Simulation summary

r2SCAN+SOC gives MoSiV₂ in No. 131 an average DOS within approximately ±0.4 eV of the Fermi level of 0.743 states/eV per atom.
HSE06 hybrid DFT predicts that Pb substituting for Ga in Mg2RhGa in P63/mmc (1 in 8) has an average DOS within approximately ±0.4 eV of the Fermi level of 0.450 states/eV per atom.
r2SCAN+SOC predicts that neutral boron at an interstitial site (Bᵢ) in BaP₂RhRu in No. 119 (25-atom cell) has an average DOS within approximately ±0.4 eV of the Fermi level of 0.301 states/eV per atom.
r2SCAN meta-GGA predicts that a neutral Ta-on-Al antisite (12-fold site) in TaCoAl5 in P4/mmm (28-atom cell) has an average DOS within approximately ±0.4 eV of the Fermi level of 0.432 states/eV per atom.
r2SCAN+SOC gives Si₈TaTi₄V₃ in No. 25 an average DOS within approximately ±0.4 eV of the Fermi level of 0.562 states/eV per atom.
HSEsol gives H substituting for O in RuO2 in P42/mnm (1 in 16) an average DOS within approximately ±0.4 eV of the Fermi level of 0.251 states/eV per atom.
rVV10 gives a neutral tellurium interstitial (Teᵢ) in MoTe₈TiW₂ in No. 25 (24-atom cell) an average DOS within approximately ±0.4 eV of the Fermi level of 0.311 states/eV per atom.
optB88-vdW predicts that AuCu₆Sn₅ in No. 187 has an average DOS within approximately ±0.4 eV of the Fermi level of 0.369 states/eV per atom.
r2SCAN-L predicts that a tungsten-on-vanadium substitution (W_V) (site 2 of 2) in C₂InSbV₄ in No. 187 (1 in 16) has an average DOS within approximately ±0.4 eV of the Fermi level of 0.791 states/eV per atom.
GGA-PBEsol predicts that a platinum-on-silver substitution (Pt_Ag) in AgPPd₅ in No. 123 (1 in 4) has an average DOS within approximately ±0.4 eV of the Fermi level of 0.561 states/eV per atom.
MGGAC predicts that a tin-on-bismuth substitution (Sn_Bi) in BBi₂Pd₆ in No. 225 (1 in 8) has an average DOS within approximately ±0.4 eV of the Fermi level of 0.523 states/eV per atom.
SCAN+rVV10 predicts that an iodine-on-tellurium substitution (I_Te) in Sn₃Te in No. 123 (1 in 8) has an average DOS within approximately ±0.4 eV of the Fermi level of 0.465 states/eV per atom.
SCAN+rVV10 predicts that FrGaP in No. 71 has an average DOS within approximately ±0.4 eV of the Fermi level of 0.214 states/eV per atom.
GGA-PBEsol gives a neutral H interstitial in Ta3Ti2VC6 in P-1 (24-atom cell) an average DOS within approximately ±0.4 eV of the Fermi level of 0.318 states/eV per atom.
BEEF-vdW gives ordered Mo₀.₂₅W₀.₇₅Rh₂ in No. 8 an average DOS within approximately ±0.4 eV of the Fermi level of 0.755 states/eV per atom.
r2SCAN meta-GGA gives Cu6ZnO8 in I4/mmm an average DOS within approximately ±0.4 eV of the Fermi level of 0.452 states/eV per atom.
BEEF-vdW gives a neutral missing niobium atom (v_Nb) in CuNb₂Zn₃ in No. 194 (36-atom cell) an average DOS within approximately ±0.4 eV of the Fermi level of 0.738 states/eV per atom.
vdW-DF2 predicts that a neutral copper-on-yttrium antisite defect (Cu_Y) in CuNi₃Y₂ in No. 194 (36-atom cell) has an average DOS within approximately ±0.4 eV of the Fermi level of 0.593 states/eV per atom.
r2SCAN meta-GGA predicts that Ge₂NiRuSr in No. 22 has an average DOS within approximately ±0.4 eV of the Fermi level of 0.393 states/eV per atom.
r2SCAN meta-GGA predicts that Co2Pd3Ni2 in R3m has an average DOS within approximately ±0.4 eV of the Fermi level of 1.039 states/eV per atom, an electron spin polarization in an energy window around EF of -70.85 % and a largest local spin magnetic moment μ_spin of 2.127 Bohr magnetons.
BEEF-vdW gives a neutral missing bromine atom (v_Br) (site 2 of 2) in Br₄OTlW in No. 12 (28-atom cell) an average DOS within approximately ±0.4 eV of the Fermi level of 0.596 states/eV per atom.
r2SCAN meta-GGA gives a tungsten-on-platinum substitution (W_Pt) in L12 Cu₃Pt (1 in 8) (remark: doubtful: the average over energy may be far from the value at the Fermi level itself, and can even change the other way) an average DOS within approximately ±0.4 eV of the Fermi level of 0.469 states/eV per atom.
r2SCAN-L predicts that L21 AlCu₂Ti has an average DOS within approximately ±0.4 eV of the Fermi level of 0.459 states/eV per atom.
HSE06 hybrid DFT predicts that GaScY in No. 129 has an average DOS within approximately ±0.4 eV of the Fermi level of 0.780 states/eV per atom.
r2SCAN meta-GGA predicts that Ge₂LaPt in No. 11 has an average DOS within approximately ±0.4 eV of the Fermi level of 0.366 states/eV per atom.
r2SCAN+rVV10 gives 4H-NbSe₂ in No. 187 an average DOS within approximately ±0.4 eV of the Fermi level of 0.720 states/eV per atom.
GGA-PBEsol gives neutral hydrogen at an interstitial site (Hᵢ) in Sc₂Se in No. 164 (27-atom cell) an average DOS within approximately ±0.4 eV of the Fermi level of 1.032 states/eV per atom.
GFN1-xTB (tight binding) gives a neutral missing germanium atom (v_Ge) (site 3 of 7) in Ge₁₃Sn in No. 44 (28-atom cell) (remark: doubtful: a label or description may not fit the structure that was computed) an average DOS within approximately ±0.4 eV of the Fermi level of 0.303 states/eV per atom.
rev-vdW-DF2 predicts that Sb substituting for Si (4-fold site) in IrNiSi4 in R-3m (1 in 16) has an average DOS within approximately ±0.4 eV of the Fermi level of 0.270 states/eV per atom.
GGA-PBEsol predicts that CoPt₂W in No. 139 has an average DOS within approximately ±0.4 eV of the Fermi level of 1.044 states/eV per atom, an electron spin polarization in an energy window around EF of -28.61 % and a largest local spin magnetic moment μ_spin of 0.627 Bohr magnetons.
GGA-PBEsol gives CoMo₂RuTa₄ in No. 166 an average DOS within approximately ±0.4 eV of the Fermi level of 0.516 states/eV per atom, an electron spin polarization in an energy window around EF of 26.00 % and a largest local spin magnetic moment μ_spin of 1.050 Bohr magnetons.
MVS predicts that Al in No. 157 (remark: doubtful) has an average DOS within approximately ±0.4 eV of the Fermi level of 0.413 states/eV per atom.